Formula & Space group & System & Method & Lattice constant a [Å] & Lattice constant b [Å] & Lattice constant c [Å] & Density [g/cm³] & Mean distance to the nearest neighbour [Å] & Shortest distance from Ta to its first shell of neighbours [Å] \\
\hline
TaPtAl2 & Pmc21 & +1% uniaxial strain along [001] & PBEsol & 4.517 & 5.647 & 4.910 & 11.40 & 2.717 & 2.746 \\